Simulation summary

## orthorhombic ZnGeN2 (space group Pna21), Nb substituting for Zn, 1 in 8
DFT (PBEsol) results
unit-cell parameter a: 5.502 Å
cell parameter along the b axis: 6.489 Å
unit-cell parameter c: 5.209 Å
average nearest-neighbor distance at the 4-coordinate dopant site: 2.100 Å
relative variation of the volume per atom: 2.727 %

## Ge$_{2}$BiGaTe$_{5}$ (space group R3m), Al$_{Ge}$ center (site 1 of 2), with 12.5% aluminum
r2SCAN+rVV10 results
unit-cell parameter a: 4.171 Å
unit-cell parameter c: 51.97 Å
average nearest-neighbor distance at the 3-coordinate dopant site: 2.724 Å
relative variation of the volume per atom: -0.676 %

## Pt$_{5}$Se$_{8}$Te$_{2}$ (space group P-3m1), Br$_{Se}$ center (site 3 of 4), substitution level 1/24
r2SCAN+D3(BJ) results
unit-cell parameter a: 3.797 Å
unit-cell parameter c: 26.17 Å
average nearest-neighbor distance at the 3-coordinate dopant site: 2.733 Å
relative variation of the volume per atom: 1.164 %

## intermetallic In$_{2}$Cu$_{2}$Sn (space group C2/c)
DFT (PBEsol) results
unit-cell parameter a: 11.39 Å
cell parameter along the b axis: 6.017 Å
unit-cell parameter c: 6.667 Å
volumetric mass density: 8.027 g/cm3
mean NN distance: 2.579 Å
β angle of the conventional unit cell: 120.6 degrees